First-principles data

CN (Pnnm, no. 58), -4.5% isotropic strain within the (010) plane by HISS → volume 5.6 Å³ per atom